Simulation summary

At the RPBE//rev-vdW-DF2 level, the reaction WF6(g) + 10 SiH3Cl(g) → WSi2(s) + 5 SiCl2(g) + 3 SiF2(g) + 15 H2(g), per WF6 consumed (remark: this method missed its lab check, putting depositions too far uphill) shows an E_elec(products) − E_elec(reactants) of 5.31 eV, a ΔG_rxn (200 °C, each gas at 1 bar) of -2.74 eV, a ΔG_rxn (300 °C, each gas at 1 bar) of -4.24 eV and a ΔG_rxn (400 °C, each gas at 1 bar) of -5.74 eV.
According to r²SCAN with HSE06 band edges, a Nb atom occupying a Si lattice site in α-quartz silicon(IV) oxide [P3221] (remark: less sure for a partly filled d or f shell; a charge may not be stable; the host's gap may be too narrow; this method missed its lab check) has a (0/-1) defect level above the top of the valence band of 6.79 eV, a (0/-1) defect level below the bottom of the conduction band of 1.00 eV, a (-1/-2) defect level above the top of the valence band of 6.88 eV and a (-1/-2) defect level below the bottom of the conduction band of 0.92 eV.
At the r²SCAN on r²SCAN+rVV10 geometries level, reacted MgCp2 (split into C5H5Mg (on Rh) and C5H5 (on Rh)) on Rh(111) (clean surface) (adsorbed at an areal density of 1.01/nm²) (remark: other products may be lower) shows a work function after adsorption of 4.57 eV.
At the PBEsol on HSE06 geometries level, Al on Ti's site in tetragonal SrTiO3 [I4/mcm] (charge 0, spin 1/2, about C1 symmetry) (remark: this charge is never the stable one; some of the distortion may be the host's own) shows a total spin population on the Al atoms of -0.01 electrons, a total spin population on the O atoms of 1.08 electrons, a total spin population on the Sr atoms of -0.01 electrons and a total spin population on the Ti atoms of -0.06 electrons.
According to ωB97M-V//ωB97X-D3(BJ), gas-phase elimination of the NH2⁻ anion from GaH2(NH2)⁻ to leave GaH2 (remark: not checked against measurements; the ion is at best metastable) has a dissociation energy D_0 of 3.11 eV.
At the r²SCAN+rVV10//rev-vdW-DF2 level, solid Rh(C7H9O2)3 (C7H9O2 has SMILES CC(=O)C1=C([O-])CCC1) (molecular solid, space group: P21/c, formula units per primitive cell: 4, packing: hypothetical, from the Al analog) (remark: the same calculation in rev-vdW-DF2 missed its lab check on differences between like compounds) shows a magnitude of the static lattice energy (vibrations neglected) of 196.0 kJ/mol and a sublimation enthalpy at 298 K from the static energy with a −2RT correction of 191.1 kJ/mol.
At the LAK level, β-ZrNiH [Cmcm] (r2SCAN-optimized geometry with lattice parameters a < c < b) shows a ballistic conductance per unit area across the (001) plane of 0.769 ×10¹⁵ S/m², a ballistic conductance per unit area across the (100) plane of 0.917 ×10¹⁵ S/m², a ballistic conductance per unit area across the (010) plane of 0.354 ×10¹⁵ S/m², a ballistic conductance per unit area across the (110) plane of 0.879 ×10¹⁵ S/m², a ballistic conductance per unit area across the (101) plane of 0.855 ×10¹⁵ S/m² and a ballistic conductance per unit area across the (011) plane of 0.731 ×10¹⁵ S/m².
According to scalar-relativistic r²SCAN, an isolated system of one neutral chlorine atom and one neutral manganese atom (positive sign corresponds to δ+ on Mn, lowest electronic state obtained) has a permanent dipole moment (PDM) at R = 0.5 Å of 4.46 D, a permanent dipole moment (PDM) at R = 0.6 Å of 4.08 D, a permanent dipole moment (PDM) at R = 0.7 Å of 3.18 D, a permanent dipole moment (PDM) at R = 0.8 Å of 2.60 D, a permanent dipole moment (PDM) at R = 0.9 Å of 1.97 D and a permanent dipole moment (PDM) at R = 1 Å of 0.15 D.